Computed values

bcc tantalum, neutral Ta self-interstitial (Ta_i), 32-atom cell / r2SCAN / density of states within about 0.4 eV of the Fermi energy: 0.998 states/eV per atom
SnSi2Ge3 [P3m1], (11-20) surface, 8.1 Å film, hydrogen-capped / PBEsol / valence band maximum below the vacuum level: 4.52 eV
InBiF4 [P21] / PBE / In–neighbour distance averaged over the 6 closest atoms: 2.834 Å
Hf2TeSe3, 2D sheet / PBE / valence band maximum below the vacuum level: 4.97 eV
YSc2N3 [I4/mmm], (110) surface, 9.3 Å film / HSE06 / electron affinity: 2.67 eV
4H-SiC [P63mc], (10-10) surface, 10.7 Å film, hydrogen-capped / PBE+D4 / valence band maximum below the vacuum level: 5.00 eV
MnP-type palladium monosilicide / LDA / density of states within about 0.4 eV of the Fermi energy: 0.283 states/eV per atom
W4S5Te3 [P3m1] / vdW-DF-cx / ΔEf: -0.57 eV per atom